DFT results

formula & system & theory & average Sc–O(phosphoryl) bond length [angstrom] & mean Sc–O(water) bond distance [angstrom] & number of hydrogen bonds accepted from the solute by outer-shell water molecules & number of solute–outer water hydrogen bonds with the solute as acceptor \\
\hline
aqueous [Sc(HPO4)(H2O)5]⁺ & pentagonal bipyramidal, singlet, ligand bound by 2 phosphoryl O, protonated at phosphoryl O; ligand, in any protonation state: phosphate & B3LYP-D4/C-PCM with 12 explicit outer waters & 2.173 & 2.203 & 11 & 7 \\
monocation [Sc(C2H6O7P2)(H2O)5]⁺ in water solution & capped trigonal prismatic, singlet, ligand bound by 2 phosphoryl O, protonated at alcohol O and phosphoryl O ×2; ligand, in any protonation state: 1-hydroxyethane-1,1-diphosphonate & B3LYP-D4/C-PCM with 12 explicit outer waters & 2.115 & 2.222 & 9 & 7 \\